Simulation summary

[revTPSS] TiRhCuAl in F-43m: formation energy = -0.61 eV/atom
[AM05] Pd6CuAu2Zn3 in Cmmm (remark: doubtful: it includes the strain energy of another functional's geometry): formation energy = -0.36 eV/atom
[PBEsol] Cs2SnSb2 in Ibam: formation energy = -0.40 eV/atom
[PBEsol+D3(BJ)] SrAlGaS2Se2 in Ama2 (remark: doubtful: it includes the strain energy of another functional's geometry): formation energy = -1.26 eV/atom
[r2SCAN] CsInMo2O8 in P-3m1: formation energy = -2.15 eV/atom
[r2SCAN] Ba2IrAuN in P4/mmm: formation energy = -0.77 eV/atom
[vdW-DF-C09] Ag2ZnSnS4 in I-42m: formation energy = -0.46 eV/atom
[PBEsol+D3(BJ)] Zn3SSe2 in Immm (remark: doubtful: it includes the strain energy of another functional's geometry): formation energy = -0.47 eV/atom
[TM] VZn3 in P63/mmc (remark: doubtful: it includes the strain energy of another functional's geometry): formation energy = -0.01 eV/atom
[LDA] φ-AgIn2 in I4/mcm: formation energy = -0.07 eV/atom
[r²SCAN+rVV10] SnWS2Se2 in Cm: formation energy = -0.33 eV/atom
[r²SCAN+D3(BJ)-ATM] Mg2S3O in P21: formation energy = -1.34 eV/atom
[PBEsol] SrCu in R-3m: formation energy = -0.06 eV/atom
[HSE06] MgNiO2 in P4/mmm: formation energy = -2.13 eV/atom
[PET-OMAD-S (machine-learned potential)] Sr4As2HBr in R-3m: formation energy = -1.23 eV/atom
[HSE06] Sc2NiP in Amm2: formation energy = -1.14 eV/atom
[PET-OMAD-S (machine-learned potential)] KCu2BiCl6 in R-3: formation energy = -0.97 eV/atom
[MACE-MPA-0 (machine-learned potential)] TaNi2Cu in P4/mmm: formation energy = -0.13 eV/atom
[PBEsol] Ir2InSn in P4/mmm: formation energy = -0.03 eV/atom
[SevenNet-l3i5 (machine-learned potential)] TaTi3C2Si2 in Pmm2: formation energy = -0.38 eV/atom
[r2SCAN] ordered Cs0.25Rb0.75Br2 in Cm: formation energy = -1.48 eV/atom
[HSE06] RbNa4AuP2 in R-3m: formation energy = -0.46 eV/atom
[PBEsol] HgCdSn2Sb4 in I-4: formation energy = 0.03 eV/atom
[r2SCAN] CGeSi4 in P3m1: formation energy = 0.29 eV/atom